Calculations on single-layer α-In2Se3-structured Al2Se2Te with atomic planes Se/Al/Se/Al/Te from the bottom up (coherent reversal path at constant lattice, polar (tetrahedral site at bottom) form) with DFT-LDA (remark: not checked against measurements; the gap closes away from the polar form, so it's sensitive to the k-mesh) yield a switching barrier, polar → reversed form of 162.03 meV per 5-atom cell and an energy barrier for back-switching from the reversed polarization of 79.90 meV per 5-atom cell.